DFT results

MnSnVO₆ [P2₁/c, no. 14] | r2SCAN+U+rVV10 (remark: the magnetic order is undecided) | maximum magnetic moment on an individual atom 3.32 μB | saturation magnetisation μ_0M_s 0.44 T | FM stabilisation energy against the most favourable competing order 0.0 meV per magnetic atom
Ti₂Mn₃Al [P6₃/mmc, no. 194], (101̄2) facet | r2SCAN meta-GGA | work function Φ 3.87 eV
PbPuTe₂ [R3̄m, no. 166] | r2SCAN+rVV10 | computed energy gap 0.00 eV
LiNbFe₂P₂ [P4mm, no. 99] | r2SCAN meta-GGA | mass density 5.79 g/cc | atomisation energy per atom 4.63 eV per atom | DOS at the Fermi level 0.283 per eV per atom
MoMnCo₂B₂ [P2₁/m, no. 11] | r2SCAN meta-GGA | mass density 8.24 g/cc | signed distance to the hull of all other phases (positive above) 66 meV/atom | atomisation energy per atom 5.43 eV per atom | DOS at the Fermi level 0.44 per eV per atom
Cr₃BC [Cmcm, no. 63], (131) facet | r2SCAN meta-GGA | surface formation energy 2.65 J/m2
Lu₂RuO₆ [Pbca, no. 61] | r2SCAN meta-GGA | volume 12.2 Å^3/atom
Ag₃Mn(NO₃)F₆ [P1, no. 1], (11̄1) facet | r2SCAN meta-GGA | surface formation energy 0.32 J/m2
Au3HSe2O8 [P-1] | r2SCAN meta-GGA | total magnetic moment per atom 0.00 Bohr magnetons per atom
Ta2V6Ru16ZnGe7 [Fm-3m] | r2SCAN meta-GGA | bulk modulus B 252 GPa
Co₇Ge [Cmce, no. 64] | r2SCAN meta-GGA | total magnetic moment per atom 1.53 Bohr magnetons per atom
GaSnO₂ [C2/m, no. 12] | r2SCAN+rVV10 | volume 14.9 Å^3/atom
LiCa₆Ni₃O₁₂ [C2, no. 5] | r2SCAN meta-GGA | maximum magnetic moment on an individual atom 1.90 μB | saturation magnetisation μ_0M_s 0.00 T | FM stabilisation energy against the most favourable competing order -3 meV per magnetic atom
NaLi₂Cu₃Ir₂O₁₂ [Pn3̄, no. 201] | r2SCAN+U | maximum magnetic moment on an individual atom 0.73 μB | saturation magnetisation μ_0M_s 0.00 T | FM stabilisation energy against the most favourable competing order -150 meV per magnetic atom
RbKS₂ [P6̄2m, no. 189] | G0W0@HSE06 | minimum direct G0W0 band gap (HSE06 starting point) 4.62 eV | G0W0 offset of the lowest direct gap above the band gap (HSE06 starting point) 0.36 eV
TaMoMn4 [P63mc] | r2SCAN meta-GGA | maximum magnetic moment on an individual atom 2.87 μB | saturation magnetisation μ_0M_s 0.00 T | magnitude of the spin polarization at the Fermi level 0.00 %
iridium sesquioxide (Ir₂O₃) [P2₁/c, no. 14] | r2SCAN meta-GGA | total magnetic moment per atom 0.00 Bohr magnetons per atom
ZnHf₂O₅ [Cc, no. 9], (110) facet | r2SCAN meta-GGA | surface formation energy 1.35 J/m2
TiCo5Bi [P-3] | r2SCAN meta-GGA | mass density 9.08 g/cc | signed distance to the hull of all other phases (positive above) 78 meV/atom | atomisation energy per atom 4.41 eV per atom | DOS at the Fermi level 0.57 per eV per atom
double perovskite Sr₂InSbO₆ | r2SCAN meta-GGA | volume 13.4 Å^3/atom
KGaTe₂ [I4/mcm, no. 140] | r2SCAN meta-GGA | computed energy gap 1.02 eV
Mo4TcO14 [R-3m] | r2SCAN+U | total magnetic moment per atom 0.00 Bohr magnetons per atom
CaAg₂HfO₄ [C2/m, no. 12] | r2SCAN meta-GGA | volume 15.4 Å^3/atom
La2VO5 [P21/c] | r2SCAN+U (remark: the magnetic order is undecided) | maximum magnetic moment on an individual atom 0.68 μB | saturation magnetisation μ_0M_s 0.00 T | FM stabilisation energy against the most favourable competing order 0.0 meV per magnetic atom
Ba₂MgAlN₃ [C2/c, no. 15] | r2SCAN meta-GGA | mass density 4.53 g/cc | atomisation energy per atom 4.35 eV per atom
Ag₃GaSiO₅ [P3̄m1, no. 164] | r2SCAN meta-GGA | mass density 4.68 g/cc | signed distance to the hull of all other phases (positive above) 282 meV/atom | atomisation energy per atom 4.27 eV per atom
VPt2Al3 [Pmma] | r2SCAN meta-GGA | volume 14.8 Å^3/atom
Na3InSnVO6 [C2] | r2SCAN+U | computed energy gap 0.50 eV
HgGeTe₂ [R3̄m, no. 166] | r2SCAN+rVV10 | energy of the chalcopyrite polymorph relative to this structure 159 meV/atom
GaAlZrO₅ [P1̄, no. 2], no spin | r2SCAN+U | mass density 4.97 g/cc
Ni₂Hf₂Ti₃O₁₂ [Pc, no. 7] | r2SCAN+U | E_form -2.99 eV per atom
LaTiN2 [P4/nmm] | r2SCAN meta-GGA | frequency of the lowest Γ-point optical mode 104 cm⁻¹ | frequency of the highest optical mode at q = 0 neglecting LO–TO splitting 656 cm⁻¹